Computed values

oxygen-vacancy–hydrogen complex near the interface of o-Hf0.5Zr0.5O2(100) grown on a-SiO2, distance from interface 1 into the amorphous SiO2: 0.6 Å | TASK (remark: one site in one model; shallow levels aren't counted; the passivant doesn't stay bonded at the defect; includes a wider rearrangement of the stack) | stable charge with the Fermi level at the VBM of orthorhombic Hf0.5Zr0.5O2: 3 e